{"compound": "Mo-Co-Rh compound MoCo₂Rh", "space_group": "Cmcm", "method": "DFT-r2SCAN", "largest local spin moment inside an integration sphere [Bohr magnetons]": 1.42, "total energy of the lowest non-AM ordering minus that of the lowest AM ordering [meV per magnetic atom]": -137}
{"compound": "AgTcCl4", "space_group": "P-1", "method": "r²SCAN+rVV10", "average Bader charge of Ag [e]": 0.67, "average Bader charge of Tc [e]": 1.28, "average Bader charge of Cl [e]": -0.49}
{"compound": "SrBiMnSbO₆", "space_group": "Pc", "method": "r²SCAN+U", "size of the spin moment per manganese atom with spin-orbit interaction included [Bohr magnetons]": 4.19}
{"compound": "Ba₂AsF₇", "space_group": "C2/c", "method": "DFT-r2SCAN", "Bader volume averaged over Ba sites [Å^3]": 24.2, "Bader volume averaged over As sites [Å^3]": 14.8, "Bader volume averaged over F sites [Å^3]": 15.0}